Computed values

- Ir2SbAsTe2 (Pc, no. 7): DFT (r2SCAN) energy of formation -0.47 eV per atom
- Fr2TiSi3O9 (P63/m, no. 176): r2SCANh energy of formation -2.96 eV per atom
- Hg2WSe2 (R3m, no. 160): HSEsol energy of formation -0.36 eV per atom
- Nb6Si2B (P-62m, no. 189): DFT (PBE) energy of formation -0.49 eV per atom
- KCu3Cl4 (I-42m, no. 121): r2SCAN+rVV10 energy of formation -0.96 eV per atom
- Sr2Fe2O5 (Ima2): r2SCAN+U+rVV10 energy of formation -2.42 eV per atom [measured: formation enthalpy -509.6 kcal/mol (298 K)]
- KNaCuAs (Pmma): DFT (PBEsol) energy of formation -0.29 eV per atom
- K2MnV4O12 (P21/c, no. 14): r2SCAN+U energy of formation -2.40 eV per atom
- FeVO2(OH)2 (Fdd2, no. 43): hybrid DFT (HSE06) energy of formation -1.79 eV per atom
- Au2In3Sb (Cmmm, no. 65): DFT (r2SCAN) energy of formation -0.20 eV per atom
- MnCrF4 (C2/m, no. 12): DFT (r2SCAN) energy of formation -2.79 eV per atom
- Na4Ca5Mn2Te9 (C2/m): DFT (r2SCAN) energy of formation -1.40 eV per atom
- GeTe2 (I-42d, no. 122): r2SCAN+rVV10 energy of formation -0.02 eV per atom
- Hg2PO3F (Ibam, no. 72): r2SCAN+rVV10 energy of formation -1.69 eV per atom
- Hf3NiB2 (Amm2, no. 38): DFT (PBE) energy of formation -0.58 eV per atom
- HfTiNbB6 (P-6m2, no. 187): DFT (r2SCAN) energy of formation -0.98 eV per atom
- LiBa5Nb4O15 (R-3m, no. 166): DFT (r2SCAN) energy of formation -3.14 eV per atom
- B7PO12 (P1, no. 1): DFT (PBE) energy of formation -2.28 eV per atom
- Ac2CuO4 (I4/mmm): DFT (r2SCAN) energy of formation -2.84 eV per atom
- KMnSbF6 (C2/m, no. 12): r2SCAN+rVV10 energy of formation -2.76 eV per atom
- TiPt2Zn (I4/mmm, no. 139): DFT (r2SCAN) energy of formation -0.91 eV per atom
- Sr2Ca2Ag (I4/mmm): DFT (r2SCAN) energy of formation -0.09 eV per atom
- NaCuCoS2 (P3m1, no. 156): DFT (r2SCAN) energy of formation -0.69 eV per atom
- Fr2NaAcCl6 (P-3m1, no. 164): hybrid DFT (HSE06) energy of formation -2.25 eV per atom
- YCrO3 (Pnma, no. 62): DFT (PBE) energy of formation -2.80 eV per atom
- Na2TaWO6 (I4/mmm, no. 139): DFT (r2SCAN) energy of formation -2.57 eV per atom
- NaSr4As2Te (I4/mcm, no. 140): DFT (PBE) energy of formation -1.05 eV per atom
- Mn2SbTe (I-42d, no. 122): DFT (r2SCAN) energy of formation -0.20 eV per atom
- SrOsSi (P4/nmm, no. 129): DFT (r2SCAN) energy of formation -0.47 eV per atom
- RuSi4P4 (P1, no. 1): DFT (r2SCAN) energy of formation -0.41 eV per atom
- Cs2PbHgCl6 (Fm-3m, no. 225): r2SCAN+rVV10 energy of formation -1.66 eV per atom
- Li2PbTiO4 (I-42m, no. 121): DFT (r2SCAN) energy of formation -2.37 eV per atom